manganese scandium oxide (Mn₂Sc₂O₇) (No. 227) by r²SCAN+U => energy of formation -2.8 eV per atom